First-principles data

HSEsol run on SrCu2O2 [I41/amd] finished: calculated band gap = 3.09 eV [observed: band gap = 3.2 eV (p-type)]
r²SCAN run on MnPt5In [P4/mmm] finished: net magnetic moment = 0.63 μB per atom
r²SCAN run on Al7IrW12O48 [P1] finished: shear modulus = 39 GPa, Young's modulus = 93 GPa
r2SCAN+rVV10 run on In2ZrSe3 [P21/m] finished: exfoliation energy = 29.7 meV/Å², exfoliation energy without the dispersion term = 12.18 meV/Å²
r²SCAN run on YTiO3F [C2/m] finished: shear modulus = 43 GPa, Young's modulus = 111 GPa
r²SCAN run on SrCa2O3 [P-3m1], (10-12) surface finished: surface energy = 0.69 J/m²
r²SCAN run on KSrBi2 [C2/m] finished: bulk modulus = 17 GPa
r²SCAN run on Pr2CuGa3 [P3m1], (01-12) surface finished: surface energy = 1.02 J/m²
r²SCAN run on La7Cu16ScO32 [C2], (10-1) surface finished: surface energy = 1.22 J/m²
r²SCAN run on Bi4Ge5IrO18 [Pm] finished: density = 6.68 g/cm³, energy above competing phases = 130 meV/atom, cohesive energy = 4.55 eV/atom
r²SCAN run on Pt5Cu2 [C2/c], (201) surface finished: adsorption energy of C by r2SCAN = 1.895 eV, adsorption energy of CH3 by r2SCAN = 0.24 eV, adsorption energy of C less that of CH3 by r2SCAN = 1.65 eV
r2SCAN+rVV10 run on Gd4C2I5 [C2/m] finished: elongation of the equilibrium shape = 1.8, flatness of the equilibrium shape = 1.18, share of the equilibrium shape on its main form of face = 41 %, mean surface energy of the equilibrium shape = 0.32 J/m², formation energy of a 5 nm particle = -1.178 eV per atom, sphericity of the equilibrium shape = 0.80